Calculated properties

Formula, Case, Functional, Remark, Result
α-cristobalite SiO2(101) with 4.9 single silanols per nm², "band of the O-H stretch of weakly hydrogen-bonded OH bonded to Si (one mode per cell) at the reacting site before the step O-H* + Hf(NEtMe)4 → O-Hf(NEtMe)3* + HNEtMe, 1.6 nm² cell", GGA-PBEsol, such values missed their lab check in r2SCAN+rVV10, ω_harm 3493 1/cm
(2×1) reconstruction of clean Si(001), "band of the bend of SiH bonded to three Si (2 modes per cell) at the reacting site after the step SiH4(g) → SiH3* + H* (at neighbouring atoms of two dimers in one row (bare Si and bare Ge)), 2.4 nm² cell", rev-vdW-DF2, the product may have lower forms, harmonic band position averaged over modes with intensities as weights 597 1/cm